Calculated properties

At the r2SCAN level, Hf<sub>3</sub>Pd<sub>2</sub>CuZn<sub>3</sub> (P-62m) shows a density of states N(E) averaged over approximately E<sub>F</sub> ± 0.4 eV of 0.567 states/eV per atom.

According to BEEF-vdW, the (110) facet of Ti<sub>3</sub>Mo<sub>2</sub>Pt (P4/mmm) (4.4 Å thick film) (remark: doubtful: it includes the strain energy of another functional's geometry) has a specific surface energy of 2.19 J/m2.

At the r²SCAN+rVV10 level, a manganese-on-iron substitution in FeNi<sub>6</sub>Ge (P4/mmm) (1 of 4 replaced) shows a density of states N(E) averaged over approximately E<sub>F</sub> ± 0.4 eV of 0.573 states/eV per atom, a spin polarisation near the Fermi level of -41.07 %, a net magnetic moment of the simulation cell (spin only) of 25.6 μ_B and a maximum spin magnetic moment on a single atom of 3.681 μ_B.

At the PET-OMAD-S (machine-learned potential) level, the (10-10) facet of CaLa<sub>2</sub>Te<sub>3</sub> (P-3m1) (15.5 Å thick film) shows a specific surface energy of 0.78 J/m2.

At the HSEsol+SOC level, the (110) surface of Sc3HfCu2 (P4/mmm) (6.8 Å film) shows an electron work function of 3.39 eV.

According to r2SCAN, a neutral aluminum-site vacancy in PdCuAl<sub>2</sub> (P4/mmm) (32-atom supercell) has a density of states N(E) averaged over approximately E<sub>F</sub> ± 0.4 eV of 0.240 states/eV per atom.

According to r2SCAN, a cobalt-on-ruthenium substitution in MgRuAs (P4/nmm) (1 of 8 replaced) has a density of states N(E) averaged over approximately E<sub>F</sub> ± 0.4 eV of 0.478 states/eV per atom.

According to optPBE-vdW, a platinum-on-ruthenium substitution in TaRuCu (I4mm) (1 of 9 replaced) has a density of states N(E) averaged over approximately E<sub>F</sub> ± 0.4 eV of 0.644 states/eV per atom.